Computed values

We ran PBE on a sheet of VHfS2Se2 (+1.5% biaxial strain in its plane) and found that its spin polarisation of the electronic states near the Fermi level is 87.27 %. When hexagonal Al3InN4 [P-6m2] is calculated with r2SCAN, the electron effective mass is 0.24 m0. We ran PBEsol on tetragonal ZnHgTe2 [P-4m2] (-2.25% uniaxial strain along [110], other dimensions held) and found that its lowest Γ-point phonon frequency excluding acoustic modes (imaginary reported as negative) is 29.00 cm-1. We ran PET-OMat-S (machine-learned potential) on monoclinic Al5GaP3As3 [Cm] (remark: without LO-TO splitting) and found that its highest phonon wavenumber at q = 0 (without LO–TO splitting) is 417 cm-1. When BN [F-43m] is calculated with HSE03, the calculated band-gap energy is 5.53 eV. When it is measured, the band gap is 6.4 eV (cubic). When monoclinic GeSi5N8 [Pm] (+3% biaxial strain in the (001) plane) is calculated with PBEsol, the lattice parameter a is 7.908 angstrom, the lattice parameter b is 3.027 angstrom, the lattice parameter c is 7.629 angstrom, the ρ is 3.452 g/cm^3, the average nearest-neighbor distance is 1.754 angstrom and the minimum first-shell distance around N is 1.722 angstrom. We ran PBEsol on monoclinic Sn2Ge3S5 [C2/m] and found that its ΔE_f is -0.33 eV per atom. We ran PBE on rhombohedral NbLi7O6 [R3] (+3% biaxial strain in the (10-10) plane, other dimensions held) (remark: doubtful) and found that its electron effective mass is 2.57 m0.